Calculated properties

Crystal & Space group & System & Method & E$_{vac}$ − E$_{VBM}$ [eV] \\
\hline
copper platinum fluoride CuPtF$_6$ & P-1 & (0 1 -1) slab, a half layer of F termination above a half layer of F and 2 F, from the bulk band edges & DFT (r2SCAN) & 8.15 \\
cubic HfW$_2$O$_8$ & - & (1 0 0) slab, 2 O termination above O and W, from the bulk band edges & hybrid DFT (HSE06) & 10.17 \\
Ca$_2$PN$_3$ & Cmce & (0 0 1) slab, N termination above Ca, from the bulk band edges & hybrid DFT (HSE06) & 4.75 \\
BiAs$_3$S$_6$ & P2$_1$/m & (1 0 -1) slab, As termination above S, from the bulk band edges & hybrid DFT (HSE06) & 5.43 \\
InGa2N3 & Cmc21 & (310) surface, ending in InGa2N2 over N, from the bulk band edges & DFT (r2SCAN) & 5.70 \\
LiSCN & Pnma & (1 1 1) slab, S termination above Li (out of LiS) and C, from the bulk band edges & DFT (r2SCAN) & 6.13 \\
cubic perovskite LaAlO$_3$ & - & (1 0 0) slab, a half layer of LaO termination above AlO$_2$, from the bulk band edges & DFT (r2SCAN) & 4.17 \\
bismuth zinc fluoride Bi$_2$ZnF$_{12}$ & P-1 & (0 1 0) slab, a half layer of F termination above Bi, a half layer of F and Zn, from the bulk band edges & r2SCAN+rVV10 & 11.04 \\
Cu2ZnSiSe2S2 & C2 & (001) surface, ending in half a plane of Zn over Se, from the bulk band edges & DFT (r2SCAN) & 5.15 \\
gallium aluminum oxide GaAl$_3$O$_6$ & P-1 & (1 0 1) slab, GaAl termination above 2 O, from the bulk band edges & hybrid DFT (HSE06) & 9.05 \\
calcite-type CrBO$_3$ & - & (01-12) slab, a half layer of BO termination above O, from the bulk band edges & r2SCAN+U & 7.81 \\
Rb3MnH5 & I4/mcm & (110) surface, ending in Rb2H2 over Rb, from the bulk band edges & DFT (r2SCAN) & 4.05 \\